DFT results

formula & space group & theory & shear modulus [GPa] & Young's modulus [GPa] \\
\hline
Hf$_{7}$AsO$_{16}$ & P1 & r2SCAN & 89 & 227 \\
AgHf$_{2}$Te$_{4}$ (silver hafnium telluride) & P2/m & r2SCAN+rVV10 & 25 & 64 \\
Rb$_{5}$Ce$_{2}$GdS$_{8}$ (rubidium cerium gadolinium sulfide) & Cm & r2SCAN+rVV10 & 21 & 52 \\
Hf$_{3}$SeS & P4/nmm & r2SCAN+D4 & 52 & 126 \\
CdZnSeS & Pca21 & r2SCAN+rVV10 & 22 & 59 \\
Y10Al3Th4N12 & P-3m1 & r2SCAN & 89 & 221 \\
Ba$_{2}$Rh$_{2}$Cu$_{4}$P$_{5}$ (barium rhodium copper phosphide) & I4/mmm & r2SCAN & 44 & 112 \\
CuPd$_{7}$S$_{8}$ (copper palladium sulfide) & Pm & r2SCAN & 33 & 91 \\